DFT results

Q: What does r2SCAN-D4//ωB97X-D3(BJ) give for the gas-phase dissociative electron attachment e⁻ + NiHCl → NiCl⁻ + H (remark: not checked against measurements; a ground state's spin is unsure)?
A: The thermochemical threshold energy at 0 K is 1.07 eV.

Q: What does r2SCAN+rVV10 give for AlEt3 adsorbed on Si(111), with one CH3 on each top Si atom (undissociated, 0.87 molecules/nm²)?
A: The net Bader charge on the adsorbate is -0.01 e and the vacuum level shift on adsorption is 0.15 eV.

Q: What does HSE06 on r2SCAN geometries give for an In atom (with a share of the trapped electrons; neighbours O at 2.12, 2.15, 2.19, 2.36 and 2.42 Å; nearest metal Zn at 2.78 Å; 4.71 Å from the defect) at interstitial H (charge -1; as a hydroxyl; nearest metals Ga at 2.3 Å, Zn at 2.5 Å, Zn at 2.5 Å, Zn at 2.5 Å and Ga at 2.6 Å) in amorphous In-Ga-Zn oxide (In:Ga:Zn = 4:2:3) (remark: such values missed their lab check, which had only other elements; a learned potential made the glass; it may ionize in a larger cell; metals trap two of the electrons, and in HSE06 such forms are almost never as stable as charge +1; the sign means little, as η is near 1)?
A: The quadrupole coupling C_Q of ¹¹⁵In is -114 MHz and the field-gradient asymmetry η is 0.88.

Q: What does PBE0-D3(BJ)//ωB97X-D3(BJ) give for the gas-phase dissociative electron attachment e⁻ + AuMe(C2H4) → Au(C2H4)⁻ (as loosely held pieces) + CH3 (remark: not checked against measurements)?
A: The thermochemical threshold energy at 0 K is 1.57 eV.

Task: estimate the scalar-relativistic Hartree-Fock result for the isolated neutral Zr–Ta diatomic system (lowest-energy electronic solution found, head-on encounter, energy as ECM) (remark: not checked against measurements).
Answer: distance of closest approach (at 300 eV) 0.939 Å, distance of closest approach (at 1000 eV) 0.699 Å and distance of closest approach (at 3000 eV) 0.516 Å

Q: What does B3LYP-D4/C-PCM with 12 explicit outer waters give for [GaCl3(H2O)](aq) (singlet tetrahedral complex)?
A: The mean bond length from Ga to Cl is 2.209 Å, the mean bond length from Ga to water is 1.887 Å, the number of hydrogen bonds donated to the outer waters is 2 and the number of hydrogen bonds accepted from the outer waters is 3.

Task: estimate the optB88-vdW//rev-vdW-DF2 result for the (10-12) surface of WAl5 (P6322) (outer planes as cut: Al2/AlW/Al2/Al2 at depths of 0.0/0.5/1.0/1.5 Å) (remark: not checked against measurements).
Answer: work function 4.55 eV

Q: What does LAK on r2SCAN geometries give for an O atom (bonded to 3 In; 2.93 Å from the defect) at interstitial H (charge +1; as a hydroxyl; nearest metals In at 2.5 Å, In at 2.5 Å, In at 2.7 Å, In at 2.8 Å and In at 2.9 Å) in amorphous In2O3 (remark: such values missed their lab check; a learned potential made the glass)?
A: The quadrupole coupling C_Q of ¹⁷O is 4.60 MHz.

Q: What does rev-vdW-DF2 give for CF4 on the (111) surface of iridium (remark: this method missed its lab check)?
A: The adsorption energy (negative if bound) is -0.16 eV and the formation energy (against HF(g), CH4(g) and H2(g)) is 2.35 eV.

Q: What does LAK on r2SCAN geometries give for a Zn atom (neighbours O at 1.88, 1.91 and 1.95 Å; nearest metal Ga at 2.97 Å; 4.56 Å from the defect) at an O vacancy (charge +1; the missing O was bonded to 1 In, 2 Ga and 1 Zn; nearest metals Ga at 1.9 Å, Ga at 2.1 Å, In at 2.3 Å, Zn at 2.5 Å and Ga at 2.9 Å) in amorphous InGaZnO4 of low density (4.75 g/cm³) (remark: a learned potential made the glass; this form is never the stable one in HSE06)?
A: The net s spin on the atom (in its PAW sphere) is 0.006 electrons, the net p spin on the atom (in its PAW sphere) is 0.004 electrons and the net d spin on the atom (in its PAW sphere) is 0.002 electrons.

Q: What does scalar-relativistic MP2 give for an isolated pair of neutral Co and Br atoms (lowest electronic state found, relative to the separate atoms) (remark: not checked against measurements)?
A: The interaction energy (0.9 Å apart) is 166.5 eV, the interaction energy (1 Å apart) is 99.20 eV, the interaction energy (1.1 Å apart) is 61.23 eV, the interaction energy (1.2 Å apart) is 37.25 eV, the interaction energy (1.3 Å apart) is 22.39 eV and the interaction energy (1.4 Å apart) is 12.88 eV.

Task: estimate the r2SCAN-D4//ωB97X-D3(BJ) result for gaseous CrS2 (name: chromium disulfide) (remark: not checked against measurements; the double hybrid and the other functionals disagree).
Answer: vertical electron affinity 2.90 eV and adiabatic electron affinity 3.10 eV